Calculated properties

DD-RSH-CAM run on ordered Hf0.5Zr0.5O2 [P-1, no. 2], Cr_i center, an ordered alloy (remark: a lower state may be missing; less sure for a partly filled d or f shell; a charge may not be stable; the carriers may be the host's own; this method missed its lab check) finished: transition level above valence band (-1/-3) = 6.52 eV, transition level below conduction band (-1/-3) = 0.00 eV
DD-r²SCAN run on bixbyite indium oxide [Ia-3, no. 206], Zr_In–N_O center, in its lowest form at each charge (remark: the pair may not be bound; its two charges lie on unlike sites or axes; not checked against measurements) finished: transition level above valence band (+2/0) = 1.83 eV, pressure coefficient of the transition level's height above the valence band (+2/0) = -9 meV/GPa, pressure coefficient of the transition level's depth below the conduction band (+2/0) = 45 meV/GPa
r²SCAN with HSE06 band edges run on ZrSiO4 [I41/amd], interstitial Au (remark: a lower state may be missing; the guest may have taken a host atom's site; spin-orbit coupling matters here, and is left out; less sure for a partly filled d or f shell; the carriers may be the host's own; the host's gap may be too narrow) finished: transition level above valence band (+1/-1) = 4.28 eV, transition level below conduction band (+1/-1) = 2.17 eV
DD-r²SCAN run on rutile germanium dioxide [P42/mnm, no. 136], V_Ge center, net spin 2 μB at charge 0 and 1 μB at charge -1 (remark: the same atoms are lower as another defect) finished: transition level above valence band (0/-1) = 2.30 eV, transition level below conduction band (0/-1) = 2.70 eV
DFT-r2SCAN run on A-lanthanum oxide, Ge_La–Ge_La center, in its lowest form at each charge (remark: its two charges lie on unlike sites or axes; not checked against measurements) finished: transition level above valence band (0/-2) = 2.86 eV, pressure coefficient of the transition level's height above the valence band (0/-2) = 48 meV/GPa, pressure coefficient of the transition level's depth below the conduction band (0/-2) = -46 meV/GPa
DD-RSH-CAM run on ordered GeSe0.25S0.75 [P-1, no. 2], Ag_i center, an ordered alloy (remark: a lower state may be missing; less sure for a partly filled d or f shell; this method missed its lab check) finished: transition level above valence band (+1/-1) = 1.18 eV, transition level below conduction band (+1/-1) = 0.40 eV
r²SCAN with HSE06 band edges run on hafnon (hafnium silicate), K_Si center (remark: the host's gap may be too narrow; the carriers probably lie mostly on the host's atoms) finished: transition level above valence band (+3/+2) = 0.66 eV, transition level below conduction band (+3/+2) = 6.58 eV, transition level above valence band (+2/+1) = 1.32 eV, transition level below conduction band (+2/+1) = 5.92 eV
r²SCAN with HSE06 band edges run on monoclinic hafnium oxide, C_i center (remark: a lower state may be missing; the host's gap may be too narrow) finished: transition level above valence band (0/-2) = 3.56 eV, transition level below conduction band (0/-2) = 2.12 eV
DFT-HSE06 run on monoclinic zirconia, C_O–Al_Zr center, in its lowest form at each charge (remark: not checked against measurements) finished: transition level above valence band (+3/+2) = 3.12 eV, pressure coefficient of the transition level's height above the valence band (+3/+2) = -18 meV/GPa, pressure coefficient of the transition level's depth below the conduction band (+3/+2) = 14 meV/GPa
DFT-HSE06 run on theta-alumina, F_O–F_O center, in its lowest form at each charge (remark: the pair may not be bound; not checked against measurements) finished: transition level above valence band (+2/0) = 5.32 eV, pressure coefficient of the transition level's height above the valence band (+2/0) = 7 meV/GPa, pressure coefficient of the transition level's depth below the conduction band (+2/0) = 38 meV/GPa
DD-RSH-CAM run on Dy2O3 (dysprosium oxide) [Ia-3, no. 206], Cr_i center (remark: a lower state may be missing; less sure for a partly filled d or f shell; the host's gap may be too wide; this method missed its lab check) finished: transition level above valence band (+1/0) = 6.06 eV, transition level below conduction band (+1/0) = 0.67 eV
DFT-HSE06 run on 4H-silicon carbide, C_i–S_C center, on the quasi-cubic site of C, net spin 1 μB at charge +3 and 0 μB at charge +2, in a metastable form at charge +2 (remark: the pair isn't bound at some charges) finished: transition level above valence band (+3/+2) = 0.64 eV, transition level below conduction band (+3/+2) = 2.50 eV